Calculated properties

HSE03 run on BaIn2S2Se2 (Cccm), P substituting for S, 1 in 8 (remark: doubtful) finished: calculated largest eigenvalue gap in the neighborhood of the Fermi level = 1.333 eV
MACE-MPA-0 (machine-learned potential) run on MnAl2Ga (P42/mnm, #136) finished: Debye temperature (elastic) = 445.9 K
r2SCAN run on BaSc2Pt2 (I4/mmm, #139), neutral Sc monovacancy (V(Sc)), 25 atoms per supercell finished: density of electronic states g(E) within roughly 0.4 eV on either side of the Fermi level = 0.662 states/eV per atom
HSE06 run on HfCuZn (P-6m2), (11-20) surface, 8.6 Å film (remark: doubtful: it includes the strain energy of another functional's geometry) finished: specific surface energy = 1.80 J m-2
HSE06 run on YMnGe (P4/nmm, #129), (001) slab, 14.3 Å thick layer finished: calculated energy band gap = 0.00 eV
PBEsol run on geikielite (magnesium titanate) (R-3, #148), Cd incorporated on the Ti sublattice (Cd(Ti)), doped with 12.5% cadmium finished: cell spin magnetic moment = 2 μB, maximum spin magnetic moment on a single atom = 0.301 μB
LDA run on V3Mo4 (I4/mmm, #139), (100) slab, 4.6 Å thick layer (remark: doubtful: it includes the strain energy of another functional's geometry) finished: specific surface energy = 3.67 J m-2
sX-LDA run on KSnH (Ama2), (100) surface, 7.0 Å film finished: valence band maximum below the vacuum level = 2.87 eV
HISS run on Y4Rh (I-42d, #122) (remark: doubtful) finished: density of electronic states g(E) within roughly 0.4 eV on either side of the Fermi level = 0.726 states/eV per atom, electron spin polarization in an energy window around EF = 9.91 %, maximum spin magnetic moment on a single atom = 0.077 μB
PBEsol run on CoPTe (Pca21, #29), (010) slab, 11.6 Å thick layer (remark: doubtful: the k-points may have missed a band edge, or a crossing of bands) finished: valence band maximum below the vacuum level = 4.84 eV
SevenNet-0 (machine-learned potential) run on In7P6Sb (Cm, #8), Pb incorporated on the In sublattice (Pb(In)) (site 5 of 7), substitution level 1/21 finished: energy of substitution = 0.68 eV
r2SCAN run on Rh3Sn7 (Im-3m, #229), neutral Rh monovacancy (V(Rh)), Sn-rich limit, 40-atom supercell finished: formation energy = 1.40 eV